Computed values

CaHf4Zn5(110) surface in P4/mmm, No. 123, 7.0 Å thick film; LDA; vacuum work function 3.43 eV
Pd3Te2(010) surface in Ibam, No. 72, 5.5 Å thick film; r2SCAN; vacuum work function 4.68 eV
YScMn2CSi2(010) surface in Cm, No. 8, 7.4 Å thick film; HSE06 (remark: doubtful); vacuum work function 3.81 eV
CdSn4Te5 in I4/m, (100) surface, 4.9 Å film; MS1; vacuum work function 4.16 eV
BaGa3, (10-11)-oriented film, around 7 angstroms thick, outermost gallium swapped out for aluminum; PBEsol; vacuum work function 3.58 eV
Ti2NbCN2(110) surface in I4mm, No. 107, 6.4 Å thick film; HSE12+SOC; vacuum work function 2.86 eV
ZrNbN(100) surface in P4/nmm, No. 129, 4.9 Å thick film; PBEsol; vacuum work function 3.30 eV
MoPt5Cu4(101) surface in P4/mmm, No. 123, 5.4 Å thick film; r²SCAN+D3(BJ)+SOC; vacuum work function 5.04 eV
bcc V(0001) surface, 10.6 Å thick film; LDA; vacuum work function 4.20 eV; vs experiment: V (Im-3m): work function = 4.12 eV (thermionic)
LaIrAs2(11-20) surface in R-3m, No. 166, 6.1 Å thick film; HSE06; vacuum work function 3.66 eV
BaPd2Au(11-20) surface in R-3m, No. 166, 4.6 Å thick film; PBEsol; vacuum work function 3.99 eV
YNiSiN, (100)-oriented film, roughly 7 angstroms thick, using the ordered phase's crystallographic axes, outermost nickel atoms replaced by iron; r2SCAN (remark: doubtful); vacuum work function 3.70 eV
Cu2SnTe3(010) surface in Imm2, No. 44, 12.9 Å thick film; LDA; vacuum work function 4.75 eV
MgTi(101) surface in P4/nmm, No. 129, 16.4 Å thick film; LDA; vacuum work function 3.67 eV
Ag8Cu in P-1, (100) surface, 9.4 Å film; r²SCAN+SOC; vacuum work function 4.14 eV
InB4Sb5(100) surface in Imm2, No. 44, 5.6 Å thick film; r2SCAN; vacuum work function 4.75 eV
Heusler Rh2CuSn(110) surface in Fm-3m, No. 225, 4.3 Å thick film; HSE06; vacuum work function 4.84 eV
Ir3Co2(10-11) surface in R-3m, No. 166, 9.2 Å thick film; r2SCAN; vacuum work function 4.94 eV
Mg2LaAs2(10-11) surface in P-3m1, No. 164, 10.0 Å thick film; r2SCAN; vacuum work function 4.40 eV
U2O2Te(101) surface in I4/mmm, No. 139, 7.4 Å thick film; PBEsol (remark: doubtful); vacuum work function 2.45 eV
CoO2, substitutional Ru on the Co site in a sheet, 1/12 substitution; PBEsol (remark: doubtful); vacuum work function 7.40 eV
TaMoO4(110) surface in I4_1md, No. 109, 7.3 Å thick film; PBEsol; vacuum work function 4.98 eV
Fe2Pt2Pd5(001) surface in C2/m, No. 12, 7.8 Å thick film; PBEsol; vacuum work function 4.63 eV
ZrCu2In in Fm-3m, (110) surface, 6.7 Å film; vdW-DF-cx; vacuum work function 4.17 eV
CoAg3Cu2(110) surface in C2/m, No. 12, 10.3 Å thick film; HSE06; vacuum work function 4.06 eV
Mn4FePtNi4, (110)-oriented film, roughly 9 angstroms thick, using the ordered phase's crystallographic axes, outermost manganese atoms replaced by chromium; HSE06; vacuum work function 3.99 eV
NbW(010) surface in Amm2, No. 38, 11.2 Å thick film; PBEsol; vacuum work function 4.02 eV
LaGa2Al4(100) surface in Cmmm, No. 65, 6.3 Å thick film; PBEsol; vacuum work function 3.99 eV
SrFeB(100) surface in P4/nmm, No. 129, 3.7 Å thick film; HSEsol (remark: doubtful); vacuum work function 3.40 eV
CrNi5(10-10) surface in P-62m, No. 189, 11.0 Å thick film; HISS (remark: doubtful); vacuum work function 4.05 eV
Co3Ni2(0001) surface in R-3m, No. 166, 10.0 Å thick film; r2SCAN; vacuum work function 4.77 eV
Hf2Au3(101) surface in P4/nmm, No. 129, 10.2 Å thick film; PBEsol; vacuum work function 3.99 eV